DFT results

* MgRu₃₀Zn₄Si [P-1], (001)-oriented surface: DFT (r2SCAN) adsorption energy of O by r2SCAN -0.23 eV, adsorption energy of C by r2SCAN 2.97 eV, adsorption energy of C less that of O by r2SCAN 3.19 eV
* ZrNbNi6 [Pmm2]: DFT (PBEsol) calculated band gap 0.00 eV
* Ta₂CAs₂ [P-3m1], (0001)-oriented surface: DFT (r2SCAN) surface energy 0.06 J/m2
* La3Mg3Ni2Zn [P-62m], (20-21) surface, no spin: DFT (r2SCAN) surface energy 0.92 J/m2
* Ag₃Sb [Pmmn]: DFT (r2SCAN) bulk modulus 84 GPa
* CsZr₉Bi₆N₆ [P31m]: DFT (r2SCAN) volume 22.2 Å³/atom
* B2 YZn [Pm-3m]: DFT (r2SCAN) density 5.65 g/cm³, energy above competing phases -22 meV/atom, cohesive energy 3.18 eV/atom, states at Fermi level 0.95 per eV per atom
* tantalum(V) oxide (Ta₂O₅) [I4₁/amd]: hybrid DFT (HSE06) calculated band gap 3.79 eV [observed: Ta2O5 (phase not stated): band gap = 4.2 eV (300 K)]
* FrRu2P2 [Amm2]: DFT (r2SCAN) volume 24.9 Å³/atom
* IrBe [Pm-3m]: DFT (r2SCAN) bulk modulus 271 GPa
* Pd₂PtAs₆ [P2₁/c]: r2SCAN+rVV10 volume 18.0 Å³/atom
* Mn2Sc3AlO8 [P213]: r2SCAN+U volume 11.7 Å³/atom
* Ba2PdH4 [I4/mmm], (103) surface: r2SCAN+rVV10 surface energy 0.55 J/m2
* Ba₃SrSi₂ [P2₁/m]: DFT (PBEsol) volume 35.3 Å³/atom
* FeTiTaO6 [C2/m]: r2SCAN+U calculated band gap 1.59 eV
* Y₅N₃Te₃ [Cmcm]: DFT (r2SCAN) shear modulus 18 GPa, Young's modulus 44 GPa